Crystal	Space group	Functional	Largest atomic moment [μB]	Magnetisation [T]	Size of the spin polarisation at Fermi level [%]	Lead of parallel spins over the best other order [meV per magnetic atom]
C14 Laves phase NbFe2	P63/mmc	DFT-r2SCAN	2.61	1.26	44	25